Simulation summary

Task: estimate the DFT-HSE06 result for Sn₃GaMg₄ (P4/mmm, #123) (remark: doubtful).
Answer: density of states within about 0.4 eV of the Fermi level 0.390 states/eV per atom